{"formula": "In3Al2B3P8", "sg": "P222", "xc": "HSE06", "calculated E_gap [eV]": 1.25}